First-principles data

monoclinic Zr₃Pd₃NiAs₄ (#6), neutral Pd-site vacancy (next to 4 As), 33-atom cell, μ_i = μ_i(pure element) by TM (remark: doubtful: it includes the strain energy of another functional's geometry) → formation energy E_f 1.16 eV
monoclinic ordered Ga₀.₈₇₅Al₀.₁₂₅P (#6), neutral H interstitial, 32-atom cell, μ_i = μ_i(pure element) by MACE-MPA-0+D3(BJ) (machine-learned potential) → formation energy E_f 1.15 eV
orthorhombic Cu₂ZnGeS₂Te₂ (#42), neutral antisite Zn on the Ge sublattice, 32-atom cell, μ_i = μ_i(pure element) by HSE06 (remark: doubtful: it includes the strain energy of another functional's geometry) → formation energy E_f -0.24 eV
trigonal InGa₇TeSe₇ (#156), neutral Se-site vacancy (site 6 of 7), 48-atom cell, μ_i = μ_i(pure element) by r2SCAN-L (remark: doubtful: it includes the strain energy of another functional's geometry) → formation energy E_f 3.22 eV
tetragonal CaBi₂O₆ (#136), neutral H interstitial, 36-atom cell, μ_i = μ_i(pure element) by optB88-vdW (remark: doubtful: it includes the strain energy of another functional's geometry) → formation energy E_f -1.56 eV
WMo3Se3Te5 (P1), neutral Te vacancy (site 5 of 5), 24-atom cell, from the pure elements by rev-vdW-DF2 (remark: doubtful: it includes the strain energy of another functional's geometry) → formation energy E_f 2.42 eV
tetragonal Li₂VF₆ (#136), neutral interstitial Li, 36-atom cell, μ_i = μ_i(pure element) by r²SCAN → formation energy E_f -3.14 eV
trigonal Ti₂S₃ (#163), neutral S-site vacancy, Ti-rich limit, 40-atom supercell by PET-OMat-S (machine-learned potential) → formation energy E_f 0.74 eV